| crystal | case | functional | remark | electron affinity (from the bulk band edge, mean of both faces) [eV] |
|---|---|---|---|---|
| vacuum-separated ZrO2 (110) slab containing 5 cation planes and constructed from the cubic structure (space group Fm-3m) | no adsorbates, symmetry imposed | HSE06 on r2SCAN+rVV10 geometries | not checked against measurements; keeps its phase only while its symmetry is held; the k-mesh can miss a band edge | 1.28 |